Simulation summary

RuBa$_{3}$NaO$_{6}$ (R$\bar{3}$c, #167) by mBEEF (remark: not the ground state) -> theoretical width of the largest electronic gap close to E$_{F}$ 1.205 eV, theoretical energy separation between the highest filled and lowest empty states 1.205 eV
SnMgGe$_{2}$O$_{6}$ (R3, #146), two-dimensional crystal, number of layers: 1 by HISS -> theoretical electronic band gap 5.1 eV
Ca$_{10}$N$_{4}$SeS$_{3}$ (P1, #1) by DFT-HSE06 -> theoretical electronic band gap 2.3 eV
InZnF$_{6}$ (R$\bar{3}$, #148) by r²SCAN+rVV10+SOC -> average DOS within approximately ±0.2 eV of the Fermi level 0.852 states/eV per atom
AgBa$_{2}$Si (R3m, #160), (11$\bar{2}$0) face, 6.8 Å thick film by HSEsol -> E$_{vac}$ − E$_{F}$ 2.6 eV
CrAgSrTe$_{3}$ (P2$_{1}$/m, #11), (0 1 0) face, 8.4 Å thick film by optB88-vdW -> largest local spin magnetic moment μ$_{spin}$ 3.451 μB
Zn$_{4}$PdPt$_{2}$ (I4/mmm, #139) by rev-vdW-DF2 -> average DOS within approximately ±0.4 eV of the Fermi level 0.288 states/eV per atom
Zr2PdNi3In2 (P-4m2), neutral Ni vacancy (site 3 of 3), 32-atom cell, from the pure elements by DFT-PBEsol -> E$_{form}$ 0.7 eV
Cu$_{2}$LaP$_{2}$ (I4/mmm, #139), (1 0 1) face, 11.0 Å thick film by EV93 -> average DOS within approximately ±0.2 eV of the Fermi level 0.338 states/eV per atom
Co$_{2}$LaB$_{2}$ (I4/mmm, #139), (1 0 0) face, 7.1 Å thick film by DFT-PBEsol -> E$_{vac}$ − E$_{F}$ 3.9 eV
Ti$_{3}$ZrTe$_{8}$ (R$\bar{3}$m, #166), two-dimensional crystal, number of layers: 1 by rVV10 -> enthalpy of formation -0.6 eV atom⁻¹
Ga$_{2}$Cu$_{2}$Y (P4/nmm, #129), (1 0 0) face, 6.1 Å thick film by r²SCAN+SOC -> surface energy γ 1.5 J/m²
platinum dinitride (Pa$\bar{3}$, #205), Ni replacing Pt, substitution level 1/16 by PBEsol+DMFT -> maximum dynamically screened moment of a d shell in the paramagnetic state 0.016 μB, largest instantaneous d-shell magnetic moment 1.151 μB
Ca2CdAsBi (Cmc21), (110) surface, 8.6 Å film by r²SCAN+D3(BJ)-ATM -> ionization potential (IP) 3.1 eV
SnPbSe$_{2}$ (R$\bar{3}$m, #166), (11$\bar{2}$0) face, 4.3 Å thick film by DFT-r2SCAN -> average nearest-neighbor distance 2.779 Å, film thickness t from the outermost nuclear positions 2.109 Å, shortest nearest-neighbor distance 2.739 Å
BiPtBa (P$\bar{6}$m2, #187), neutral H at an interstitial site, vs. pure elements, 24 atoms/cell by DFT-HSE06 (remark: doubtful: it includes the strain energy of another functional's geometry) -> E$_{form}$ 0.1 eV
YNb2Ru3 (P4/mmm), neutral Nb interstitial, 24-atom cell, from the pure elements by MACE-MPA-0 (machine-learned potential) -> E$_{form}$ 5.3 eV
HfSn2PtSe8 (Cm), sheet, 2 layers by rVV10 -> electron affinity 5.3 eV
FeLa$_{2}$LiO$_{6}$ (R$\bar{3}$, #148), In replacing Li, substitution level 1/4 by r²SCAN+rVV10 (remark: not the ground state) -> substitution energy 1.2 eV
Mo4As3P (Pm) by DFT-PBEsol -> volume 15 A^3/atom
Ta4InSnC2 (Amm2) by DFT-r2SCAN -> a-axis length 14.10 Å, unit cell dimension b 3.195 Å, unit cell dimension c 5.533 Å, crystallographic density D$_{x}$ 13.07 g/cm³, average nearest-neighbor distance 2.386 Å, Sn–neighbour distance averaged over the 12 closest atoms 3.079 Å
IrLaMgGe$_{2}$ (I$\bar{4}$m2, #119), (1 0 0) face, 8.3 Å thick film by DFT-r2SCAN -> average DOS within approximately ±0.2 eV of the Fermi level 0.587 states/eV per atom
Al$_{6}$Sb$_{5}$As (P$\bar{6}$2m, #189) by DFT-r2SCAN -> theoretical electronic band gap 0.0 eV
In$_{5}$Se$_{6}$ (C2/m, #12), Cd replacing In (site 2 of 3), substitution level 1/15 by DFT-r2SCAN -> a-axis length 6.995 Å, unit cell dimension b 12.07 Å, unit cell dimension c 7.064 Å, average distance from the dopant site to its 6 nearest neighbors 2.845 Å, relative change in volume per atom -1.038 %
NiCu$_{3}$PdSc (R3m, #160) by optPBE-vdW -> volume 14 A^3/atom
Zn$_{3}$Ni$_{4}$Mn$_{2}$ (C2/m, #12) by AM05 -> average DOS within approximately ±0.2 eV of the Fermi level 0.523 states/eV per atom, spin polarization near E$_{F}$ 8.97 %, largest local spin magnetic moment μ$_{spin}$ 3.021 μB
Cs2Ca2PAs (P4mm), La substituting for Ca, 1 in 8 by DFT-HSE06 (remark: doubtful) -> total spin moment per cell 0.249 μB, largest local spin magnetic moment μ$_{spin}$ 0.040 μB
columbium (P6$_{3}$/mmc, #194) by DFT-PBEsol -> average DOS within approximately ±0.4 eV of the Fermi level 0.850 states/eV per atom
Fe$_{2}$Y$_{5}$ (C2/c, #15), (0 0 1) face, 10.3 Å thick film by vdW-DF2 (remark: doubtful: it includes the strain energy of another functional's geometry) -> surface energy γ 1.1 J/m²
Al$_{3}$InSbAs$_{3}$ (P1, #1) by DFT-HSE06 -> volume 26 A^3/atom
potassium hexachloroniobate(IV) (P4/mnc, #128), neutral vacant Cl site (1-fold site), vs. pure elements, 36 atoms/cell by DFT-PBEsol -> E$_{form}$ 2.9 eV
Zr$_{2}$Ti$_{3}$C$_{2}$N$_{3}$ (C2/m, #12) by TASK -> average DOS within approximately ±0.4 eV of the Fermi level 0.302 states/eV per atom